compound & symmetry & method & resistivity times mean free path along worst axis [×10⁻¹⁶ Ω m²] \\
\hline
LaIrPdSn2 & P4/nmm, no. 129 & r2SCAN meta-GGA & 21.7 \\